When Mn2GeTaSe6 (Pm, no. 6) is calculated with r2SCAN+rVV10, the calculated density is 6.10 g/cm³, the energy above the lowest-energy combination of other phases is 37 meV per atom, the cohesive energy of the solid is 4.26 eV per atom and the N(E_F) is 0.07 per eV per atom.
When the Ir3ZrRhBi3O14 (31-1) surface (C2/m, no. 12) is calculated with r²SCAN, the E_surf is 1.26 J m-2.
We ran r²SCAN on TiVRu4Ge2 (R-3m) and found that its bulk modulus B is 251 GPa.
We ran r2SCAN+U on Na2Ni2S3O12 (C2/c, no. 15) (remark: not an altermagnet, but too close in energy to one to be ranked) and found that its maximum spin polarization of the current over all directions is 0.00 %, its max. AM spin splitting is 0.00 eV and its mean altermagnetic band splitting is 0.000 eV.
When the (10-11) facet of strontium gold phosphide (SrAuP) (P6_3/mmc, no. 194) is calculated with r²SCAN, the E_surf is 0.81 J m-2.
When yttrium zirconium nickel silicide (YZrNi2Si2) (Pmn2_1, no. 31) is calculated with r²SCAN, the enthalpy of formation is -0.84 eV per atom.
We ran r2SCAN+DMFT at 600 K, paramagnetic on strontium titanium vanadium nitride (Sr2TiVN4) (P4mm, no. 99) (double counting: following, bands: r2scan, kelvin: 600) and found that its band gap of the paramagnetic state from DMFT is 0.0 eV, its max. long-lived local moment m_z (DMFT, PM phase) is 0.82 μB and its maximum instantaneous local moment along a single axis (DMFT) is 1.67 μB.
We ran r²SCAN on lanthanum yttrium titanium nitride (La4YTi4N10) (I4/mmm, no. 139) and found that its modulus of rigidity (G) is 65 GPa and its Young's modulus E is 172 GPa.
We ran r2SCAN+U+rVV10 on bismuth cobalt oxide (Bi2Co2O5) (Ima2, no. 46) and found that its enthalpy of formation is -1.22 eV per atom.
When indium molybdenum oxide (In2MoO5) (Cc, no. 9) is calculated with r2SCAN+U, the enthalpy of formation is -1.89 eV per atom.
When cadmium beryllium oxide (Cd2BeO3) (P2_1, no. 4) is calculated with r²SCAN, the enthalpy of formation is -1.78 eV per atom.
We ran r²SCAN on Ba8Nb7O24 (P3m1) and found that its mean atomic volume is 14.5 Å3/atom.
We ran r2SCAN+U on copper magnesium iron oxide (CuMgFeO3) (P3m1, no. 156) and found that its enthalpy of formation is -1.80 eV per atom.
We ran r²SCAN on TiNbVSn (Pmmm) and found that its calculated density is 7.33 g/cm³, its energy above the lowest-energy combination of other phases is 97 meV per atom, its cohesive energy of the solid is 4.97 eV per atom and its N(E_F) is 0.96 per eV per atom.
When BeYO2F (Pnma, no. 62) is calculated with r²SCAN, the calculated density is 4.14 g/cm³, the energy above the lowest-energy combination of other phases is 359 meV per atom and the cohesive energy of the solid is 6.25 eV per atom.
We ran r²SCAN on Fe2Ho2Si2C (C2/m, no. 12) and found that its calculated density is 7.87 g/cm³, its energy above the lowest-energy combination of other phases is -44 meV per atom and its N(E_F) is 0.33 per eV per atom.
We ran r²SCAN on scandium rhenium arsenide (Sc6ReAs2) (P-62m, no. 189) and found that its mean atomic volume is 20.4 Å3/atom.
When the potassium germyl (210) surface (Pnma, no. 62) is calculated with r²SCAN, the ionization potential (IP) is 4.72 eV.
We ran r2SCAN+U on nickel hafnium oxide (NiHf2O6) (P-1, no. 2) and found that its enthalpy of formation is -2.73 eV per atom.
When the Mg4La3Sb5O21 (301) surface (C2, no. 5) is calculated with r²SCAN (remark: may be polar), the E_surf is 1.41 J m-2.
When tantalum molybdenum carbide (Ta3Mo3C) (P2_1/m, no. 11) is calculated with r²SCAN, the magnetization M is 0.00 μB/atom.
We ran r2SCAN+U on Fe2O(O2)2 (Imm2) and found that its enthalpy of formation is -0.73 eV per atom.
When potassium sodium molybdenum oxide (KNaMoO4) (Pnma, no. 62) is calculated with HSE06, the mean atomic volume is 17.3 Å3/atom.
We ran r2SCAN+rVV10 on lanthanum chromium arsenide (LaCr3As3) (P2_1/m, no. 11) and found that its mean atomic volume is 20.1 Å3/atom.